Calculated properties

Task: estimate the r2SCAN+rVV10 result for V_O at the 180° domain wall parallel to (010) in the polar orthorhombic Pca2₁ phase of HfO2 (with the tetragonal pattern reversed and the polar layers in register, which is locally Pbca, at +1% biaxial strain across the polar axis, charge +2, defect at (0.25, 0.75, 0.25) of the non-polar parent's cell, 3-fold O site, one defect per 53 Å² of wall, wall moving with oxygen crossing the cation plane) (remark: not checked against measurements; uncorrected for its images' field, which can attract the wall).
Answer: E_a for the wall step through the defect, easier direction 1.006 eV, migration barrier for the domain-wall step through the defect, harder direction 1.085 eV, ΔE_barrier for the DW to pass the defect, overall, easier direction 1.170 eV and overall migration barrier of the domain wall past the defect in the harder direction 1.170 eV